| Formula | System | Theory | Remark | Work function difference (coated minus uncoated) [eV] |
|---|---|---|---|---|
| unmodified tantalum (110) | ordered monolayer of the amine C12H27N (R-NH2 → RNH2*, R = dodecyl), coverage 4.35 molecules nm⁻², 1 per surface cell | optB88-vdW on rev-vdW-DF2 geometries | this kind of calculation missed its lab check; such changes were mostly too negative; noisy by about 0.05 eV | -2.83 |